{"formula": "orthorhombic La2Ir3RhSi4", "sg": "C222", "case": "point defect As_Si (next to 4 Ir and 1 Si), 1 in 12", "xc": "r²SCAN", "lattice parameter a [Å]": 5.830, "b-axis length [Å]": 5.831, "length of lattice vector c [Å]": 10.43, "average nearest-neighbor distance at the 5-coordinate dopant site [Å]": 2.553, "atomic volume change ΔΩ/Ω_0 [%]": 0.378}
{"formula": "tetragonal AuGeP2", "sg": "I-42d", "xc": "r²SCAN", "lattice parameter a [Å]": 5.566, "length of lattice vector c [Å]": 10.70, "density [g/cm³]": 6.644, "mean nearest-neighbour (NN) spacing [Å]": 2.367, "shortest interatomic distance [Å]": 2.354}
{"formula": "hexagonal Hg3AsS4Br", "sg": "P63mc", "xc": "GGA-PBEsol", "lattice parameter a [Å]": 7.442, "length of lattice vector c [Å]": 9.294, "observed": "a = 7.43, c = 9.364 Å (hexagonal)"}
{"formula": "HfCu4Zn", "sg": "F-43m", "case": "Ti substituting for Hf, 1 in 4", "xc": "r²SCAN", "lattice parameter a [Å]": 6.823, "average nearest-neighbor distance at the 16-coordinate dopant site [Å]": 2.836, "atomic volume change ΔΩ/Ω_0 [%]": -1.041}
{"formula": "LaHf2Ir2", "sg": "I4/mmm", "case": "Pt substituting for Ir, 25% Pt", "xc": "r²SCAN", "lattice parameter a [Å]": 4.542, "length of lattice vector c [Å]": 10.94, "average nearest-neighbor distance at the 5-coordinate dopant site [Å]": 2.694, "atomic volume change ΔΩ/Ω_0 [%]": 0.663}
{"formula": "orthorhombic Pt18Ge11As", "sg": "Amm2", "xc": "r²SCAN", "lattice parameter a [Å]": 7.552, "b-axis length [Å]": 10.56, "length of lattice vector c [Å]": 12.24}
{"formula": "trigonal Ti4CSb2P", "sg": "P-3m1", "case": "point defect As_Sb, 1 in 8", "xc": "r²SCAN", "lattice parameter a [Å]": 3.406, "length of lattice vector c [Å]": 12.91, "average nearest-neighbor distance at the 6-coordinate dopant site [Å]": 2.726, "atomic volume change ΔΩ/Ω_0 [%]": -1.278}
{"formula": "1T-NbS2", "sg": "P-3m1", "case": "Ge substituting for Nb, 1 in 9", "xc": "r2SCAN+D3(BJ)", "lattice parameter a [Å]": 3.410, "length of lattice vector c [Å]": 5.806, "average nearest-neighbor distance at the 6-coordinate dopant site [Å]": 2.415, "atomic volume change ΔΩ/Ω_0 [%]": 1.183}